Computed values

- Zr5Sb4 (#193): PBEsol density 8.09 g/cm³, states at Fermi level 0.69 per eV per atom
- Ta2Si (#140), NSP calculation: PBE density 13.29 g/cm³, cohesive energy 7.50 eV/atom, states at Fermi level 0.52 per eV per atom; vs expt.: Ta2Si (C16, I4/mcm): density 13.5 g/cm³ (calculated from lattice constants)
- Li3Ir2Si6 (P3m1): r2SCAN density 5.68 g/cm³, energy above competing phases 119 meV/atom, cohesive energy 4.65 eV/atom, states at Fermi level 0.33 per eV per atom
- Mn2Cu5GaAs2 (#139): r2SCAN+rVV10 density 7.93 g/cm³, cohesive energy 3.87 eV/atom, states at Fermi level 0.227 per eV per atom
- Ba2HfS4 (#139): r2SCAN+D3 density 5.06 g/cm³, energy above competing phases -10 meV/atom
- Li2CoTiO4 (#10): r2SCAN+U density 4.20 g/cm³, energy above competing phases 36 meV/atom
- Y2Ni2Al (#71): r2SCAN+rVV10 density 5.79 g/cm³, energy above competing phases -18 meV/atom, cohesive energy 4.96 eV/atom, states at Fermi level 0.58 per eV per atom
- ordered Cs0.2Li0.8Cl (#38): PBE density 2.32 g/cm³, energy above competing phases 13 meV/atom, cohesive energy 3.32 eV/atom
- MoB2 (#194), NSP calculation: r2SCAN density 6.84 g/cm³, cohesive energy 6.35 eV/atom, states at Fermi level 0.17 per eV per atom; vs expt.: MoB2 (hexagonal, P6/mmm): density 7.8 g/cm³; MoB2 (phase not stated): cohesive energy 446.1 kcal/mol (derived from the formation enthalpy)
- MgZr2N (P-3m1): r2SCAN+rVV10 density 5.15 g/cm³, cohesive energy 5.61 eV/atom, states at Fermi level 0.821 per eV per atom
- ThNpCN (#129): r2SCAN density 12.09 g/cm³, cohesive energy 6.65 eV/atom, states at Fermi level 0.474 per eV per atom
- CrTi2O5 (#2): r2SCAN+U density 4.48 g/cm³, energy above competing phases -2 meV/atom